Calculated properties

## BMoO₃ (R3̄c), temperature: 300
DFT-r2SCAN results
r2SCAN BTE 4ph share of heat-carrying phonon scattering at T = 300 K: 3.1 %
cutoff MFP giving half of the total lattice thermal conductivity at 300 K by the BTE with the r2SCAN meta-GGA: 79.4 nm
lattice thermal conductivity enhancement on isotopic purification at 300 K (r2SCAN): 7.3 %

## GeMnN₂ (I4̄2d), temperature: 300
DFT-r2SCAN results
r2SCAN BTE 4ph share of heat-carrying phonon scattering at T = 300 K: 5.8 %
cutoff MFP giving half of the total lattice thermal conductivity at 300 K by the BTE with the r2SCAN meta-GGA: 274.6 nm
lattice thermal conductivity enhancement on isotopic purification at 300 K (r2SCAN): 4.1 %

## Al₂O₉Sm₄ (P2₁/c), temperature: 300
DFT-r2SCAN results
r2SCAN BTE 4ph share of heat-carrying phonon scattering at T = 300 K: 18.1 %
cutoff MFP giving half of the total lattice thermal conductivity at 300 K by the BTE with the r2SCAN meta-GGA: 31.7 nm

## Mo₃S₈W (R3m), temperature: 300
r2SCAN+rVV10 results
r2SCAN BTE 4ph share of heat-carrying phonon scattering at T = 300 K: 1.5 %
cutoff MFP giving half of the total lattice thermal conductivity at 300 K by the BTE with the r2SCAN meta-GGA: 198.4 nm